Simulation summary

formula & system & theory & remark & result \\
\hline
H_i in a-In-Hf-Zn-O (In:Hf:Zn = 3:1:2) & number of atoms: 145, sample index: 5 & HSE06 (relaxed in HSE06) + transition-state theory with r²SCAN prefactors & a learned potential made the glass; the activation energy is too high, to judge by measurements on In-Ga-Zn oxides & base-10 logarithm of the defect diffusivity in cm²/s at 100 °C, Fermi energy at the conduction band edge, with trapping at charge -1 -18.3; base-10 logarithm of the defect diffusivity in cm²/s at 200 °C, Fermi energy at the conduction band edge, with trapping at charge -1 -14.8; base-10 logarithm of the defect diffusivity in cm²/s at 300 °C, Fermi energy at the conduction band edge, with trapping at charge -1 -12.6; base-10 logarithm of the defect diffusivity in cm²/s at 400 °C, Fermi energy at the conduction band edge, with trapping at charge -1 -11.0 \\
a bilayer of α-In2Se3-type In2S3 (fourfold side down) on α-In2Se3-type In2S3 (fourfold side up) sliding from AcBbA BcCaB to AcBbA CaAbC stacking & under a vertical pressure of 2 GPa, sites lettered from the bottom, anions in capitals & r²SCAN+rVV10 & not checked against measurements & magnitude of the dipole-induced potential step across an isolated α-In2Se3-type In2S3 layer on this lattice 1.64 V \\